DFT results

With B3LYP-D4/C-PCM, we obtain for the fourth transition state for breaking the Si-N bond of Si(NHSiH$_{3}$)F$_{2}$-NHSiH$_{3}$ by H$_{2}$F$_{3}$⁻ in water, with Si(NHSiH$_{3}$)F$_{2}$-NHSiH$_{3}$ as a cluster model of silicon nitride (3 further explicit waters, etchant at 1 mol/L, associative path; at this point: 2 H transfers) a Si–N distance to the leaving group of 1.854 Å and an imaginary frequency magnitude of 658 cm-1.